| Formula | System | Theory | Remark | Ea from an Arrhenius fit of the defect diffusivity over 100–400 °C, charge state +1 [eV] | log10 of the diffusion pre-exponential factor D0 in cm²/s, charge state +1, 100 to 400 °C |
|---|---|---|---|---|---|
| interstitial H in amorphous In-Hf oxide (In:Hf = 5:1) | 155-atom sample no. 2 | r2SCAN + transition-state theory | a learned potential made the glass; the activation energy is too high, to judge by measurements on In-Ga-Zn oxides | 1.08 | -1.7 |